We ran evGW0@r2SCAN on C12H16NiO2S8 (P-1) (under 2 GPa pressure) and found that its computed bandgap is 1.74 eV.

When Al3AuO6 (P-1) (under 2 GPa pressure) is calculated with HSE06, the computed bandgap is 3.32 eV.

We ran r2SCAN+SOC on TaNbMo12 (R-3) ((0001) plane strained biaxially by +1.5%) and found that its computed bandgap is 0.00 eV.

We ran HSE06 on CaCu3O4 (Cmmm) (-1% uniaxial strain parallel to [010]) (remark: doubtful) and found that its computed bandgap is 2.62 eV.

We ran sX-LDA on NbW2AlC2 (P63/mmc) and found that its computed bandgap is 0.00 eV.

We ran HSE06 on TiAu2Ag6 (P-1) (cell parameters taken from MnAu2Ag6) and found that its computed bandgap is 0.00 eV.

We ran r2SCAN+rVV10 on LiNbO3-type MgTiO3 and found that its computed bandgap is 3.89 eV. Experimentally, MgTiO3 (geikielite, R-3) has a band gap of 3.7 eV.

We ran rev-vdW-DF2 on TaIr2 (P6422) and found that its computed bandgap is 0.00 eV.

We ran PBEsol on YMn2B2 (I4/mmm) and found that its computed bandgap is 0.00 eV.

When elpasolite Cs2ScAgBr6 is calculated with BEEF-vdW, the computed bandgap is 2.84 eV.

When ScPS4 (P-1) ((001) plane strained biaxially by -1.5%) is calculated with HSE06+D3(BJ), the computed bandgap is 2.78 eV.

When C14H4S12 (P-1) (under 2 GPa pressure) is calculated with HSE06+D3, the computed bandgap is 1.79 eV.

We ran rev-vdW-DF2 on marcasite FeTe2 (Pnnm) and found that its computed bandgap is 0.00 eV. When it is measured, the band gap is 0.92 eV (thermal gap).

When Ga2Al3N3P2 (R3m) is calculated with r2SCAN, the computed bandgap is 0.00 eV.

When TiCr2 (Fd-3m) (at 8 GPa) is calculated with r2SCAN-L, the computed bandgap is 0.00 eV.

We ran LC-ωPBE on Cu2MnHfS4 (I-42m) (+2% biaxial strain in the (010) plane, other dimensions held) and found that its computed bandgap is 7.63 eV.